When the second transition state of Si-Ge bond breaking during aqueous etching of SiGe with HF (modeled by the Si(OH)F2-GeH3 cluster) (3 further explicit waters, etchant at 1 mol/L, associative path; at this point: Si-Ge breaks and 2 H transfers) is calculated with B3LYP-D4/C-PCM, the Si-Ge bond distance (bond to the leaving group) is 3.261 Å and the absolute value of the imaginary frequency is 152 cm⁻¹. When the third saddle point along the neutral hydrolysis path of the Si-Ge bond of Si(OH)F2-GeH3 (cluster model for SiGe) in water (3 further explicit waters, in pure water, associative path; at this point: 2 H transfers) is calculated with B3LYP-D4/C-PCM, the Si-Ge bond distance (bond to the leaving group) is 4.196 Å and the absolute value of the imaginary frequency is 642 cm⁻¹. We ran B3LYP-D4/C-PCM on the fourth transition state in the aqueous cleavage of the Si-Ge bond of Si(GeH3)(OH)2-GeH3 (a cluster model of SiGe) by HF with HCl (3 further explicit waters, etchant at 1 mol/L, its parts already together, associative path; at this point: 2 H transfers) and found that its Si-Ge bond distance (bond to the leaving group) is 4.120 Å and its absolute value of the imaginary frequency is 812 cm⁻¹. We ran B3LYP-D4/C-PCM on the first transition state in the aqueous cleavage of the Si-Ge bond of Si(GeH3)(OH)2-GeH3 (a cluster model of SiGe) by water (6 further explicit waters, in pure water, associative path; at this point: Si-O forms) and found that its Si-Ge bond distance (bond to the leaving group) is 2.451 Å, its absolute value of the imaginary frequency is 104 cm⁻¹, its internuclear distance of the nascent Si–O bond is 2.276 Å and its angle between the forming bond and the leaving-group bond is 179 °. We ran B3LYP-D4/C-PCM on the second intermediate in the aqueous cleavage of the Si-Ge bond of SiF3-Ge(SiH3)3 (a cluster model of SiGe) by water (3 further explicit waters, in pure water, associative path; at this point: with the bond broken and a new group on the center) and found that its Si-Ge bond distance (bond to the leaving group) is 4.360 Å, its length of the new Si-O bond is 1.586 Å and its ∠(new bond, bond to LG) is 72 °. When the intermediate in the aqueous oxidation of the Si-Ge bond of Si(OH)2-Ge on an edge of a ten-atom cage cut from silicon and capped with H, as on a (100) face, with Si elsewhere (a cluster model of SiGe) by peracetic acid (3 further explicit waters, etchant at 1 mol/L, multistep oxidation; at this point: adduct) is calculated with B3LYP-D4/C-PCM, the Si-Ge bond distance (bond to the leaving group) is 2.454 Å. We ran B3LYP-D4/C-PCM on the first transition state in the aqueous oxidation of the Si-Ge bond of Si(GeH3)(OH)2-GeH3 (a cluster model of SiGe) by H2O2 (1 further explicit water, etchant at 1 mol/L, multistep oxidation; at this point: Si-O forms and 2 H transfers) and found that its Si-Ge bond distance (bond to the leaving group) is 2.485 Å, its absolute value of the imaginary frequency is 230 cm⁻¹, its internuclear distance of the nascent Si–O bond is 1.831 Å and its angle between the forming bond and the leaving-group bond is 174 °. We ran B3LYP-D4/C-PCM on the second transition state for cleavage of the Si–Ge bond in the SiGe cluster model Si(GeH3)(OH)2-GeH3 by OH⁻ in water (no further explicit waters, etchant at 1 mol/L, associative path; at this point: Si-Ge breaks) and found that its Si-Ge bond distance (bond to the leaving group) is 2.771 Å and its absolute value of the imaginary frequency is 85 cm⁻¹. When the second intermediate in the aqueous cleavage of the Si-Ge bond of Si(GeH3)3-GeH3 (a cluster model of SiGe) by water (helped by NH3) (3 further explicit waters, etchant at 1 mol/L, associative path; at this point: with the bond broken and a new group on the center) is calculated with B3LYP-D4/C-PCM, the Si-Ge bond distance (bond to the leaving group) is 4.260 Å, the length of the new Si-O bond is 1.683 Å and the ∠(new bond, bond to LG) is 43 °. When the second reaction intermediate (IM2) in the aqueous-phase Si–Ge scission of the SiGe model cluster Si(OH)3-Ge(GeH3)3 by HF (3 further explicit waters, etchant at 1 mol/L, associative path; at this point: with the bond broken and a new group on the center) is calculated with B3LYP-D4/C-PCM, the Si-Ge bond distance (bond to the leaving group) is 4.112 Å, the length of the new Si-F bond is 1.607 Å and the ∠(new bond, bond to LG) is 151 °. We ran B3LYP-D4/C-PCM on the first transition state in the aqueous cleavage of the Si-Ge bond of SiH2-Ge on an edge of a ten-atom cage cut from silicon and capped with H, as on a (100) face, with Si elsewhere (a cluster model of SiGe) by HF2⁻ (3 further explicit waters, etchant at 1 mol/L, associative path; at this point: Si-F forms) and found that its Si-Ge bond distance (bond to the leaving group) is 2.467 Å, its absolute value of the imaginary frequency is 111 cm⁻¹, its internuclear distance of the nascent Si–F bond is 2.210 Å and its angle between the forming bond and the leaving-group bond is 173 °.